{"formula": "D03 AlCu3", "xc": "MACE-MPA-0 (machine-learned potential)", "Voigt–Reuss–Hill shear modulus [GPa]": 37.94, "Young's modulus E in the Hill approximation [GPa]": 103.9, "elastic stiffness coefficient c11 [GPa]": 137.4, "elastic stiffness coefficient c12 [GPa]": 130.5, "elastic stiffness coefficient c44 [GPa]": 110.3, "Hill-averaged Poisson ratio": 0.370, "experiment": "AlCu3 (bcc, Im-3m): Young's modulus = 81.4 GPa (polycrystal, 873 K)"}
{"formula": "tetragonal ScSi2NbO8", "sg": "I-4m2", "xc": "MACE-MPA-0 (machine-learned potential)", "Voigt–Reuss–Hill shear modulus [GPa]": 86.53, "Young's modulus E in the Hill approximation [GPa]": 226.7, "elastic stiffness coefficient c11 [GPa]": 339.3, "elastic stiffness coefficient c12 [GPa]": 72.33, "elastic stiffness coefficient c13 [GPa]": 140.8, "elastic stiffness coefficient c33 [GPa]": 445.5}
{"formula": "orthorhombic TiHfPb2O6", "sg": "Amm2", "xc": "MACE-MPA-0 (machine-learned potential)", "Voigt–Reuss–Hill shear modulus [GPa]": 31.52, "Young's modulus E in the Hill approximation [GPa]": 86.59}
{"formula": "cubic NbLaBa2O6", "sg": "Fm-3m", "case": "at the lattice parameters of Ba2YNbO6", "xc": "PET-OMat-S (machine-learned potential)", "Voigt–Reuss–Hill shear modulus [GPa]": 61.50, "Young's modulus E in the Hill approximation [GPa]": 164.4, "elastic stiffness coefficient c11 [GPa]": 321.8, "elastic stiffness coefficient c12 [GPa]": 90.14, "elastic stiffness coefficient c44 [GPa]": 39.11, "Hill-averaged Poisson ratio": 0.336}
{"formula": "rhombohedral ZnCdSe2", "sg": "R3m", "xc": "PBE+D4", "Voigt–Reuss–Hill shear modulus [GPa]": 19.13, "Young's modulus E in the Hill approximation [GPa]": 51.40, "energy relative to the P-4m2 phase [meV atom⁻¹]": 10.88}
{"formula": "rhombohedral Ti3WHfC5", "sg": "R3m", "xc": "PET-OMat-S (machine-learned potential)", "Voigt–Reuss–Hill shear modulus [GPa]": 177.8, "Young's modulus E in the Hill approximation [GPa]": 436.1, "elastic stiffness coefficient c11 [GPa]": 499.4, "elastic stiffness coefficient c12 [GPa]": 146.8, "elastic stiffness coefficient c13 [GPa]": 156.6, "elastic stiffness coefficient c33 [GPa]": 473.1}
{"formula": "InAgO", "sg": "P4/mmm", "xc": "MACE-MPA-0 (machine-learned potential)", "Voigt–Reuss–Hill shear modulus [GPa]": 6.69, "Young's modulus E in the Hill approximation [GPa]": 19.53, "elastic stiffness coefficient c11 [GPa]": 94.59, "elastic stiffness coefficient c12 [GPa]": 75.34, "elastic stiffness coefficient c13 [GPa]": 67.61, "elastic stiffness coefficient c33 [GPa]": 143.6}
{"formula": "rhombohedral In5P2As3", "sg": "R3m", "xc": "PET-OMat-S (machine-learned potential)", "Voigt–Reuss–Hill shear modulus [GPa]": 28.14, "Young's modulus E in the Hill approximation [GPa]": 71.42, "elastic stiffness coefficient c11 [GPa]": 94.48, "elastic stiffness coefficient c12 [GPa]": 32.57, "elastic stiffness coefficient c13 [GPa]": 27.01, "elastic stiffness coefficient c33 [GPa]": 102.2}